* TiRhBi (#216), at a temperature of 300 K: r2SCAN frequency below which heat is carried (50%) 56 cm-1, frequency below which heat is carried (90%) 93 cm-1
* Cr4SnS8 (#216), at a temperature of 300 K: r2SCAN frequency below which heat is carried (50%) 55 cm-1, frequency below which heat is carried (90%) 108 cm-1
* Mg4CdTe5 (#156), at a temperature of 300 K: r2SCAN+rVV10 frequency below which heat is carried (50%) 32 cm-1, frequency below which heat is carried (90%) 70 cm-1
* IrS4 (P21/c), at 600 K: r2SCAN+rVV10 frequency below which heat is carried (50%) 43 cm-1, frequency below which heat is carried (90%) 99 cm-1
* Zn4MnTe4Se (#82), at a temperature of 300 K: r2SCAN+rVV10 frequency below which heat is carried (50%) 29 cm-1, frequency below which heat is carried (90%) 74 cm-1
* CsCd4P3 (#123), at a temperature of 300 K: r2SCAN+rVV10 frequency below which heat is carried (50%) 39 cm-1, frequency below which heat is carried (90%) 120 cm-1
* KLiS (#129), at a temperature of 600 K: r2SCAN frequency below which heat is carried (50%) 63 cm-1, frequency below which heat is carried (90%) 172 cm-1
* Ba3Se2S (#164), at a temperature of 600 K: r2SCAN+rVV10 frequency below which heat is carried (50%) 51 cm-1, frequency below which heat is carried (90%) 90 cm-1
* chromium disilicide (CrSi2) (#70), at a temperature of 300 K: r2SCAN frequency below which heat is carried (50%) 181 cm-1, frequency below which heat is carried (90%) 338 cm-1
* chlorosodalite (Na4Al3Si3O12Cl), at a temperature of 600 K: r2SCAN frequency below which heat is carried (50%) 45 cm-1, frequency below which heat is carried (90%) 187 cm-1
* scandium oxysulphide (Sc2O2S) (#164), at a temperature of 600 K: r2SCAN frequency below which heat is carried (50%) 133 cm-1, frequency below which heat is carried (90%) 284 cm-1
* CrB-type tantalum monoboride, at a temperature of 300 K: r2SCAN frequency below which heat is carried (50%) 153 cm-1, frequency below which heat is carried (90%) 196 cm-1
* GaSnMoO6 (#102), at a temperature of 600 K: r2SCAN+U frequency below which heat is carried (50%) 84 cm-1, frequency below which heat is carried (90%) 235 cm-1
* SrNi2F8 (C2), at 300 K: r2SCAN+U frequency below which heat is carried (50%) 56 cm-1, frequency below which heat is carried (90%) 329 cm-1
* Nd2Pt2O7 (#227), at a temperature of 300 K: r2SCAN frequency below which heat is carried (50%) 47 cm-1, frequency below which heat is carried (90%) 153 cm-1
* MgMn2F6 (#148), at a temperature of 300 K: r2SCAN+U frequency below which heat is carried (50%) 45 cm-1, frequency below which heat is carried (90%) 136 cm-1
* C3S (Ca3SiO5) (#186), at a temperature of 600 K: r2SCAN frequency below which heat is carried (50%) 89 cm-1, frequency below which heat is carried (90%) 335 cm-1
* InGaCrF6 (#5), at a temperature of 300 K: r2SCAN+U frequency below which heat is carried (50%) 39 cm-1, frequency below which heat is carried (90%) 261 cm-1
* CdBeSe2 (#26), at a temperature of 600 K: r2SCAN frequency below which heat is carried (50%) 35 cm-1, frequency below which heat is carried (90%) 117 cm-1
* GeSiAsP (P3m1), at 300 K: r2SCAN+rVV10 frequency below which heat is carried (50%) 69 cm-1, frequency below which heat is carried (90%) 159 cm-1
* BaAu2O4 (I41/a), at 300 K: r2SCAN frequency below which heat is carried (50%) 47 cm-1, frequency below which heat is carried (90%) 107 cm-1
* strontium metagermanate (SrGeO3) (#15), at a temperature of 300 K: r2SCAN frequency below which heat is carried (50%) 58 cm-1, frequency below which heat is carried (90%) 345 cm-1
* CaMnOSe (#36), at a temperature of 300 K: r2SCAN frequency below which heat is carried (50%) 48 cm-1, frequency below which heat is carried (90%) 143 cm-1
* Nd4Si3S12 (#161), at a temperature of 300 K: r2SCAN frequency below which heat is carried (50%) 42 cm-1, frequency below which heat is carried (90%) 132 cm-1